First-principles data

Crystal; Case; Method; Remark; Stable charge with the Fermi level at the VBM of 4H-SiC [e]; Stable charge with the Fermi level at the CBM of 4H-SiC [e]
Si at the C site near the SiO₂/polar 4H-SiC interfaces, model no. 3; depth 5.8 Å in 4H-SiC from interface 2, C-face (000-1) 4H-SiC/SiO₂, 4-fold Si-coordinated site; DFT (r2SCAN); "one site in one model; shallow levels aren't counted"; 1; 0.00